First-principles data

Sc4Cu3 in R-3m was studied in SevenNet-l3i5 (machine-learned potential), where its softest optical mode frequency at q = 0 (negative if unstable) equals 83.09 1/cm.

ZrMoN2 in P-6 was studied in PET-OMAD-S (machine-learned potential), where its softest optical mode frequency at q = 0 (negative if unstable) equals 171.3 1/cm.

Within DFT-PBEsol, Ta2Co3Cu in R-3m (shear strain of +2.25% between the [0001] and [1-100] directions) is found to have a softest optical mode frequency at q = 0 (negative if unstable) of -84.76 1/cm.

Within vdW-DF-C09, PtSBr2 in P21/m is found to have a softest optical mode frequency at q = 0 (negative if unstable) of 57.67 1/cm.

TiS in P63/mmc (under biaxial strain of -2.4% in the (10-10) plane) was studied in DFT-PBEsol, where its softest optical mode frequency at q = 0 (negative if unstable) equals 264.5 1/cm.

In2STe2 in Imm2 was studied in DFT-r2SCAN, where its softest optical mode frequency at q = 0 (negative if unstable) equals 47.86 1/cm, its directionally averaged lattice thermal conductivity κL at 300 K equals 3.064 W/(m K) and its lattice thermal conductivity (κxx + κyy + κzz)/3 at 300 K with one isotope per element equals 3.092 W/(m K).

Within DFT-PBEsol, CrZrCN in R3m (remark: not the ground state) is found to have a softest optical mode frequency at q = 0 (negative if unstable) of 182.1 1/cm.

Within SevenNet-0 (machine-learned potential), ZrTaFe2 in P4/mmm is found to have a softest optical mode frequency at q = 0 (negative if unstable) of 73.56 1/cm.